DFT results

tulameenite (FePt2Cu) by WC → density of states within about 0.2 eV of the Fermi level 0.617 states/eV per atom, mean Fermi velocity 5.215 10⁵ m/s, spin polarisation near the Fermi level -35.66 %, largest spin moment on one atom 3.026 μB
rock-salt TaC (space group Fm-3m), +1.6% biaxial strain in the (110) plane by HSE06 → density of states within about 0.2 eV of the Fermi level 0.256 states/eV per atom, mean Fermi velocity 11.65 10⁵ m/s, mean in-plane stress, positive in tension 11.01 GPa
cubic intermetallic MgYAuGa (space group F-43m, cubic), uniaxial [110] strain of +1% by HSE06 (remark: doubtful) → density of states within about 0.2 eV of the Fermi level 0.304 states/eV per atom, mean Fermi velocity 8.874 10⁵ m/s
Mg2Ge (space group P-62m) by PBEsol → density of states within about 0.2 eV of the Fermi level 0.235 states/eV per atom
tetragonal indium bismuth antimonide (In4BiSb3) (space group I4mm, tetragonal) by LDA → density of states within about 0.2 eV of the Fermi level 0.272 states/eV per atom
tetragonal intermetallic TaPd6Al (space group P4/mmm, tetragonal) by PBEsol → density of states within about 0.2 eV of the Fermi level 0.119 states/eV per atom, shear modulus (Hill average) 99.61 GPa, Young's modulus (Hill average) 258.3 GPa, elastic constant C11 311.3 GPa, elastic constant C12 165.7 GPa, elastic constant C13 162.4 GPa
cubic intermetallic MgAu4Sn (space group F-43m, cubic) by rSCAN → density of states within about 0.2 eV of the Fermi level 0.277 states/eV per atom
orthorhombic tantalum niobium germanide (TaNb2Ge6) (space group C222, orthorhombic) by HSE06 → density of states within about 0.2 eV of the Fermi level 0.322 states/eV per atom
Zr3CuAl3Sn2 (space group P-62m) by OFR2 (remark: doubtful: the average over energy may be far from the value at the Fermi level itself, and can even change the other way) → density of states within about 0.2 eV of the Fermi level 0.239 states/eV per atom
orthorhombic intermetallic Ni2AuZn (space group Cmmm, orthorhombic) by HSE06 (remark: doubtful: the average over energy may be far from the value at the Fermi level itself, and can even change the other way) → density of states within about 0.2 eV of the Fermi level 0.285 states/eV per atom
trigonal calcium yttrium sulfide (Ca2YS3) (space group P-3m1, trigonal), uniaxial [0001] strain of -1.5% by LDA → density of states within about 0.2 eV of the Fermi level 0.210 states/eV per atom, energy relative to the unstrained cell 1.465 meV/atom, uniaxial stress, positive in tension -1.474 GPa
trigonal VMo2SiC4 (space group P3m1, trigonal) by r2SCAN → density of states within about 0.2 eV of the Fermi level 0.359 states/eV per atom